Simulation summary

3-atom Pd cluster on Ru(0001), with a full layer of H in fcc hollows, lowest form found, including any reaction with the surface by r2SCAN+rVV10 (remark: it reacts with the surface, and a lower structure may well be missing) => shortest Pd-Pd bond length in the cluster 2.70 Å, shortest bond length to surface H 1.86 Å, sum of the Bader charges of the cluster atoms 0.12 e, cluster net spin magnetic moment from Hirshfeld analysis 0.0 μB, adhesion energy relative to the free cluster frozen in its supported geometry (positive = bound) 8.02 eV
the Σ55 (756)[11-2] symmetric tilt grain boundary in fcc Rh by DFT-r2SCAN (remark: not checked against measurements) => W_sep (to plain, relaxed crystal faces) 3.66 J/m2, work of separation of the perfect crystal along the grain boundary planes 4.89 J/m2
wurtzite GaN with Sc on 16.7% of the cation sites, (0001) film at +1% biaxial strain, one quasi-random Ga40Sc8N48 cell, single domain by r2SCAN+rVV10 (remark: not checked against measurements) => elastic constant C11 306 GPa, elastic constant C12 129 GPa, elastic constant C13 111 GPa, elastic constant C33 288 GPa, elastic constant C44 88 GPa
non-crystalline InGaZnO4 formed by cooling at 270 kelvin per picosecond, O atom (bonded to 1 Ga and 2 Zn; 3.68 Å from the defect) at interstitial H (charge -1; as H on metal; nearest metals Ga at 1.7 Å, Zn at 1.8 Å, Zn at 2.6 Å, In at 3.0 Å and Ga at 3.1 Å) by LAK on r2SCAN geometries (remark: such values missed their lab check; a learned potential made the glass; usually not the lowest form at this charge; the sign means little, as η is near 1) => NQCC C_Q for ¹⁷O 4.40 MHz
ferroelectric orthorhombic (Pca2_1) HfO2 with 1.56% uncompensated oxygen vacancies (per O site), (111) film at +2% biaxial strain, Hf32O63 cell by DFT (LDA) (remark: not checked against measurements) => lattice parameter a 5.225 Å, cell parameter b 5.019 Å, unit-cell dimension along the c axis 5.022 Å
wurtzite Al0.75Sc0.25N with B on 8.33% of the cation sites, (0001) film at 0% biaxial strain, one quasi-random Al32Sc12B4N48 cell, uniform polarization reversal through the layered hexagonal structure by HSE06 on r2SCAN+rVV10 geometries (remark: not checked against measurements) => switching barrier E_b 206.4 meV per formula unit
InP, gallium incorporated on the phosphorus sublattice, net spin 3 μB at charge +1 and 2 μB at charge 0 by DD-r2SCAN (remark: the same atoms are lower as another defect; the spin is unsure; from an extrapolated curve; such barriers missed their lab check, and real ones can be far lower) => classical e⁻ capture barrier (CCD curve crossing, q_initial = +1) 0.36 eV
bare Co(0001), I atom (bonded to 3 Co of the surface; one of 2 alike) of reacted SiH2I2 (split into SiH (on Co), H (on Co) and 2 × I (on Co)), coverage 1.19 per nm² by PBEsol ΔSCF on r2SCAN+rVV10 geometries (remark: not checked against measurements; other products may be lower) => I 3d5/2 BE shift (after adding the work function of the surface without adsorbates, reference: I attached to Si in SiH2I2 vapor) -1.99 eV
the reaction CH2C(N)CHO* → CH2C(N)CO* + H* on Cu(111) by harmonic transition-state theory on rev-vdW-DF2 (remark: this method missed its lab check on barriers) => lg(k_fwd/s⁻¹) at 200 °C 1.8, lg(k_fwd/s⁻¹) at 300 °C 3.8, lg(k_fwd/s⁻¹) at 400 °C 5.2, lg(k_rev/s⁻¹) at 300 °C, site-normalised, unit coverages 9.9
Al3Sc (space group Pm-3m), Co on Al's site by RPBE on r2SCAN geometries => local magnetic moment on Co 0.0 μB
regular Si-Si bond with added H near the interface of Si4O5N2 on Si(001), 1.0 Å into the Si from interface 1 by DFT-r2SCAN (remark: one site in one model; the passivant doesn't stay bonded at the defect; not checked against measurements) => hydrogen binding energy referenced to the free atom for a Fermi level at the silicon valence band edge (positive when bound) 2.27 eV, binding energy E_b with respect to a free H atom (E_F at Si mid-gap, E_b > 0 if bound) 1.89 eV
isolated neutral Ar–Re diatomic system, lowest electronic state found, spin-unrestricted by scalar-relativistic r2SCAN => net number of unpaired spins at a separation of 0.7 Å 1, net number of unpaired spins at a separation of 0.8 Å 1, net number of unpaired spins at a separation of 0.9 Å 3, net number of unpaired spins at a separation of 1 Å 3, net number of unpaired spins at a separation of 1.1 Å 1, net number of unpaired spins at a separation of 1.2 Å 1
polar orthorhombic (Pca21) HfO2 with Al on 6.25% of the cation sites and compensating vacancies on 1.56% of the O sites, (001) film at +1% biaxial strain, one quasi-random Hf30Al2O63 cell, single domain, axis 1 the long one and 3 along the polarization as counted from fluorite by DFT-PBEsol (remark: not checked against measurements) => d33,f along the film normal -4.15 pm/V
gas-phase ion-pair formation e⁻ + Sb(vinyl)3 → Sb(vinyl)2⁺ + C2H3⁻ + e⁻ by PBE0-D3(BJ)//ωB97X-D3(BJ) (remark: not checked against measurements) => thermodynamic threshold energy at 0 K 9.27 eV
gas-phase dissociation ZnMe(nBu) → Zn(nBu) + CH3 by CCSD(T)//ωB97X-D3(BJ) (remark: not checked against measurements) => bond strength (BDE, 0 K) 3.17 eV
gaseous CrS, name: chromium monosulfide by ωB97X-D3(BJ) => Hirshfeld partial charge on chromium 0.39 e, Hirshfeld partial charge on sulfur -0.39 e, spin population (Hirshfeld) of the chromium atom 4.60, spin population (Hirshfeld) of the sulfur atom -0.60